How well do first-principles methods describe cotunnite HfO2 (Pnma)?

### Bulk modulus
| source | value | notes |
|---|---|---|
| DFT-r2SCAN | 251 GPa | calculated |
| experiment | 340 GPa | PbCl2 type |